DFT results

rev-vdW-DF2 gives the reaction cyclo[CCCHCHCH]* → CCHCHCHC* on Mo(110) precovered with 10.7 O per nm² (1.12 nm² cell) (remark: this method missed its lab check on clean surfaces' barriers; the layer rearranges into a higher form than its reference, and a lower one may exist; the layer has a lower arrangement that the search missed) a reverse activation barrier from the adsorbed product of 1.13 eV.